According to HSE06 ΔSCF on r²SCAN+rVV10 geometries, a surface Zn atom (bonded to 3 O, and to O of the adsorbate; 1.4 Å below the adsorbate-free surface's top heavy atom) beside intact adsorbed iPrOH on hydroxylated wurtzite ZnO(0001) (5.6 bridging OH/nm²) (at a coverage of 0.92/nm²) (remark: the slab has an unscreened polarization field; the slab's own field lowers the top's lines by roughly 0.2 eV against the substrate's; its calibration, in a metal, may not carry over; at best metastable, as a reacted form is lower; a bond of the surface opens) has a Zn 2p3/2 BE (vs. E_vac of the adsorbate-free surface, one-point calibration to experiment) of 1024.26 eV.